DFT results

α-cristobalite SiO2 (101) with silanol number αOH = 4.9 nm⁻² (single silanols), C atom (in C2F4; bonded to 2 F and C, and to Si of the surface) of reacted C2F4 (turned into C2HF4O (with OH from the slab, on Si)), θ = 0.61 nm⁻² / HSE06 ΔSCF on r²SCAN+rVV10 geometries (remark: its lab check passed, but had no case like this; other products may be lower) / C 1s BE (vs. E_vac of the adsorbate-free surface, one-point calibration to experiment): 295.02 eV
Cl occupying the oxygen site in a-InGaZnO4 cooled from the melt at 3 K/ps, charge -1, as a chloride ion, with two electrons trapped near it, with Cl bonded to Ga at 2.50 Å, In at 2.52 Å, Zn at 2.53 Å, In at 2.73 Å / r2SCAN (remark: a learned potential made the glass) / harmonic frequency of the defect's highest localized mode with the host clamped: 267 1/cm / Bader charge on that Cl atom: -0.63 e
half-Heusler MgNiSb / RPBE (remark: not checked against measurements) / ρ₀λ product (constant mean free path approximation): 10.8 ×10⁻¹⁶ Ω m²
Si dangling bond (backed by three N) near the interface of SiO2 on Si3N4 (model 2), at a depth of 2.3 Å in amorphous Si3N4 from interface 1 / HSE06 (remark: one site in one model) / total spin magnetic moment (q = -1): 0.00 μ_B / shortest bond length of the Si atom, to N, charge state -1: 1.787 Å / intrinsic atomic orbital (IAO) partial charge of Si in charge state -1: 0.60 e
perovskite SrTiO3 with 1 Hf for Ti in 4 formula units, (110) film clamped to the lattice of SrRuO3, space group P1, pseudocubic axes a ≤ b / LDA (remark: the same calculation in r2SCAN+rVV10 missed its lab check; for one orientation of the dopants; the cell is polar, so this may be a frozen ferroelectric's response; r2SCAN+rVV10 missed a lab check of how strain shifts anatase's soft mode; omits the quantum motion that keeps real SrTiO3 non-polar) / soft-mode frequency along the a axis: 70 1/cm / b-axis soft-mode frequency: 42 1/cm / c-axis soft-mode frequency: 79 1/cm / soft-mode fraction of the ionic dielectric constant along a: 0.22 / soft-mode fraction of the ionic dielectric tensor component ε_ion,bb: 0.30 / c-axis soft-mode contribution normalized to the c-axis ionic dielectric constant: 0.35
Si–H bond cleavage in Si(OH)F2-H by F⁻ in aqueous solution, with 3 extra explicit water molecules and 1 M etchant, via an associative route / DLPNO-CCSD(T)/CBS//B3LYP-D4 plus ωB97M-V/SMD solvation (remark: this method missed its lab check; no saddle was found, so a constrained structure stands in for it) / free energy of the Si–F bond-forming transition state TS1 relative to the isolated reactants at 25 °C: 24.3 kJ/mol
bare Mo(110), Mo(CO)6 adsorbed on a full inhibitor layer of butanoic acid (bound by nPrCOOH → C4H7O* + O* + ½ H2; 3.9 per nm²), 1.54 nm² cell, gas at 10 Pa / transition-state theory on optB88-vdW//r²SCAN+rVV10 (remark: not checked against measurements; with estimated vibrations) / log10(θ) at adsorption-desorption equilibrium for the intact molecule, 250 °C, reactions ignored: -7.4
one H2 molecule on free-standing pristine monolayer 1H-MoSe2 / HSE06-D3(BJ) on r²SCAN+rVV10 geometries (remark: r2SCAN+rVV10 missed its lab check on the few such cases measured) / physisorption energy E_phys (negative if exothermic): -0.059 eV
the reaction Rh(CH2CHCH2)(CH2CCH2)* → Rh(CH2CHCH2)* + CH2CCH2* on Si-terminated MnP-type RhSi(011) (axes b < a < c) / rev-vdW-DF2 / Rh-C separation at the saddle point for the dissociating bond: 3.45 Å / transition-state imaginary-mode wavenumber with immobile slab atoms, sign dropped: 147 1/cm / net QTAIM charge on the adsorbate in the transition state: -1.79 e / ZPE correction to Ea,fwd: -0.05 eV
gas-phase dissociative electron attachment e⁻ + MoCl4(PMe3)2 → MoCl3(PMe3)2 + Cl⁻ / ωB97M-V//ωB97X-D3(BJ) (remark: not checked against measurements) / thermochemical reaction threshold ΔE(0 K): -0.44 eV
isolated system of one neutral iron atom and one neutral molybdenum atom, lowest state identified, spin-unrestricted SCF / scalar-relativistic CCSD(T) (remark: less sure, as one determinant describes the pair poorly; unlike r2SCAN's) / Nα − Nβ at R = 1.1 Å: 2
CH3C(C)C(CH)CH3* → CH3C(C)C(C)CH3* + H* on Ru/Si-terminated RuSi(110) with the CsCl structure / rev-vdW-DF2 / C-H separation at the saddle point for the dissociating bond: 1.65 Å / transition-state imaginary-mode wavenumber with immobile slab atoms, sign dropped: 761 1/cm / net QTAIM charge on the adsorbate in the transition state: -1.92 e / ZPE correction to Ea,fwd: -0.11 eV